With GGA-PBE, we obtain for VCrH (Cm) (+3% biaxial strain in the (001) plane) a lattice constant a of 4.464 Å, a lattice constant b of 2.965 Å, a lattice constant c of 4.256 Å, a density of 6.176 g/cm³, a mean distance to the nearest neighbour of 1.774 Å and a shortest distance from Cr to its first shell of neighbours of 1.747 Å.